{"formula": "Ga2Al2C3", "sg": "R-3m", "xc": "G₀W₀@r2SCAN", "complexity factor of the electrons by G0W0": 3.4, "electron mass by G0W0, in the lightest direction [mₑ]": 0.28, "electron mass by G0W0, in the heaviest direction [mₑ]": 0.49, "assured complexity factor of the electrons by G0W0": 3.4, "assured density-of-states mass of the electrons by G0W0 [mₑ]": 0.73}
{"formula": "platinum disulfide (PtS2)", "sg": "Fd-3m", "xc": "G₀W₀@r2SCAN", "complexity factor of the electrons by G0W0": 7.9, "electron mass by G0W0, in the lightest direction [mₑ]": 0.59, "electron mass by G0W0, in the heaviest direction [mₑ]": 0.59, "assured complexity factor of the electrons by G0W0": 7.9, "assured density-of-states mass of the electrons by G0W0 [mₑ]": 2.35}
{"formula": "Li4CdP2", "sg": "Cc", "xc": "G₀W₀@r2SCAN", "complexity factor of the electrons by G0W0": 1.1, "electron mass by G0W0, in the lightest direction [mₑ]": 0.30, "electron mass by G0W0, in the heaviest direction [mₑ]": 0.80, "assured complexity factor of the electrons by G0W0": 1.1, "assured density-of-states mass of the electrons by G0W0 [mₑ]": 0.42}
{"formula": "rubidium tantalate (RbTaO3)", "sg": "Pm-3m", "xc": "G₀W₀@r2SCAN", "complexity factor of the electrons by G0W0": 2.1, "electron mass by G0W0, in the lightest direction [mₑ]": 0.47, "electron mass by G0W0, in the heaviest direction [mₑ]": 0.47, "assured complexity factor of the electrons by G0W0": 2.1, "assured density-of-states mass of the electrons by G0W0 [mₑ]": 0.76}
{"formula": "NaScS2", "sg": "R-3m", "xc": "G₀W₀@r2SCAN", "complexity factor of the electrons by G0W0": 4.3, "electron mass by G0W0, in the lightest direction [mₑ]": 0.61, "electron mass by G0W0, in the heaviest direction [mₑ]": 1.00, "assured complexity factor of the electrons by G0W0": 4.3, "assured density-of-states mass of the electrons by G0W0 [mₑ]": 1.86}